DFT results

Formula & Functional & Remark & 0 K thermochemical threshold energy [eV] \\
\hline
HfCl(NH3) + Cl⁺ + 2e⁻ channel in the electron ionization of gas-phase HfCl2(NH3) & CCSD(T)//ωB97X-D3(BJ) & not checked against measurements & 17.77 \\
dissociative attachment process e + GeCl2Br → Br + GeCl2⁻ in the gas phase & r2SCAN-D4//ωB97X-D3(BJ) & not checked against measurements & 0.09 \\
the gas-phase ion-pair formation e⁻ + GaF3(CO) → GaF2(CO)⁺ + F⁻ + e⁻ & r2SCAN-D4//ωB97X-D3(BJ) & not checked against measurements & 10.26 \\
gas-phase dissociative electron attachment e⁻ + SnCl3(NHtBu) → SnCl2(NHtBu) + Cl⁻ & r2SCAN-D4//ωB97X-D3(BJ) & not checked against measurements & -0.15 \\